First-principles data

[DFT (r2SCAN)] hexagonal tantalum diboride: avg. Bader charge (Ta) = 1.53 e, avg. Bader charge (B) = -0.76 e
[DFT (r2SCAN)] Y8BSe4S3 [#166]: avg. Bader charge (Y) = 1.73 e, avg. Bader charge (B) = -2.57 e, avg. Bader charge (Se) = -1.53 e, avg. Bader charge (S) = -1.72 e